First-principles data

Q: What does DFT-r2SCAN give for the (010) surface of CdAuKS₂ (P2/c) (t_film = 10.7 Å)?
A: The computed band gap Eg is 2.53 eV.

Task: estimate the B1WC result for the neutral Iᵢ defect in NiSc₇I₁₂ (R-3) (supercell size: 40 atoms) (remark: doubtful).
Answer: computed max. energy gap near EF 0.606 eV and computed gap between the highest occupied and lowest unoccupied levels 0.606 eV

Task: estimate the SevenNet-0+D3(BJ) (machine-learned potential) result for the O_S defect (site 2 of 3) in wurtzite-stannite ZnCu₂SiS₄ (1 out of 16).
Answer: substitution energy -1.30 eV

Task: estimate the OFR2 result for the Ga_B defect in AlBNP (Pmc2₁) (1 out of 8) (remark: doubtful: it includes the strain energy of another functional's geometry).
Answer: substitution energy 0.27 eV

Task: estimate the DFT-HSE06 result for the Cl_Se defect in VAu₃Se₄ (P-43m) (1 out of 16) (remark: doubtful: the moment doesn't fit the electron count, so bands are partly filled on this k-mesh).
Answer: computed max. energy gap near EF 1.182 eV, computed gap between the highest occupied and lowest unoccupied levels 0.000 eV, total spin moment ms of the cell 1.5 μB and largest on-site spin moment 1.861 μB

Task: estimate the DFT-r2SCAN result for the (100) surface of PdSc₃Ge₃ (C2/m) (t_film = 9.5 Å).
Answer: average nearest-neighbor distance ⟨dNN⟩ 2.625 Å, film thickness t from the outermost nuclear positions 9.139 Å and shortest nearest-neighbor distance 2.387 Å

Q: What does DFT-r2SCAN give for W substituting for Nb in NbCoAl (I4mm) (1 in 9)?
A: The substitution energy is 0.57 eV.

Task: estimate the DFT-r2SCAN result for a neutral C vacancy in Ta4C2SiGe (P-6m2) (32-atom cell).
Answer: average displacement of first-nearest-neighbor atoms away from the defect site -0.010 Å and greatest distance moved by any host atom 0.049 Å

Q: What does DFT-r2SCAN give for the (11-20) surface of Ba2MgAu6Si (R-3m) (10.1 Å film)?
A: The work function Φ is 3.89 eV.

Q: What does DFT-r2SCAN give for the neutral Al_In defect (site 4 of 5) in AlIn₅As₆ (Pm) (supercell size: 24 atoms)?
A: The average displacement of first-nearest-neighbor atoms away from the defect site is -0.127 Å and the greatest distance moved by any host atom is 0.142 Å.

Q: What does DFT-r2SCAN give for the (100) surface of YLaBC₂ (I4mm) (t_film = 9.4 Å)?
A: The density of states N(E) averaged over approximately EF ± 0.2 eV is 0.469 states/eV per atom.

Q: What does DFT-HSE06 give for the (110) surface of Co₄WTi₅ (P4/mmm) (t_film = 4.3 Å)?
A: The computed band gap Eg is 0.00 eV.

Q: What does DFT-HSE06 give for the (100) surface of PdBaO₃ (C2/m) (t_film = 19.5 Å)?
A: The electron affinity χ is 1.71 eV.

Q: What does DFT-r2SCAN give for the Ga_Hg defect in HgLiCsSe₂ (Cmme) (1 out of 6)?
A: The lattice parameter a is 6.434 Å, the lattice parameter b is 14.99 Å, the lattice constant c is 6.388 Å, the average distance from the dopant site to its 2 nearest neighbors is 2.309 Å and the change in cell volume per atom is -0.122 %.

Q: What does r2SCAN+SOC give for the neutral Vac_Ti defect in Ir₃TiCa₂ (P6₃/mmc) (36 atoms per supercell, pure elements as reference) (remark: doubtful: it includes the strain energy of another functional's geometry)?
A: The defect formation energy is 3.34 eV.

Q: What does B3LYP give for the neutral Vac_Te defect (site 1 of 2) in Sb₃Te₂S (P-3m1) (supercell size: 48 atoms)?
A: The computed max. energy gap near EF is 0.241 eV and the computed gap between the highest occupied and lowest unoccupied levels is 0.241 eV.

Task: estimate the PET-MAD-S 1.6 (machine-learned potential) result for the neutral Vac_Tl defect (site 1 of 2) in TlMg₂ (P31m) (Mg-rich case, periodic cell with 54 atoms).
Answer: defect formation energy 0.47 eV

Task: estimate the DFT-r2SCAN result for the As_Te defect (site 1 of 2) in Al₂Cu₂STe₃ (C2) (1 out of 12).
Answer: lattice parameter a 12.86 Å, lattice parameter b 5.830 Å, lattice constant c 5.824 Å, average distance from the dopant site to its 4 nearest neighbors 2.410 Å and change in cell volume per atom -1.441 %

Q: What does r2SCAN+SOC give for the neutral Vac_Mg defect (next to 1 Cu, 2 Ir, 5 La and 4 Mg) in CuIrLa₂Mg₄ (Amm2) (supercell size: 24 atoms)?
A: The density of states N(E) averaged over approximately EF ± 0.4 eV is 0.618 states/eV per atom.

Q: What does SCAN+rVV10 give for Al₂Au₂Y (I4/mmm)?
A: The density of states N(E) averaged over approximately EF ± 0.4 eV is 0.456 states/eV per atom.

Task: estimate the DFT-r2SCAN result for the (100) surface of NiIr₂O₆ (P4₂/mnm) (t_film = 6.6 Å).
Answer: surface energy per unit area 1.92 J/m²

Task: estimate the DFT-PBEsol result for Nb₃AsP₂ (Fdd2).
Answer: heat of formation -0.97 eV/atom

Q: What does DFT-HSE06 give for Ni substituting for Hf in 1T-HfS2 (P-3m1) (1 in 9)?
A: The computed max. energy gap near EF is 1.157 eV and the computed gap between the highest occupied and lowest unoccupied levels is 1.157 eV.
In experiments on undoped HfS2 (P-3m1), the band gap is 1.96 eV.

Q: What does HSE12 give for the (110) surface of Rh2NiSn (Fm-3m) (8.6 Å film) (remark: doubtful)?
A: The work function Φ is 4.50 eV.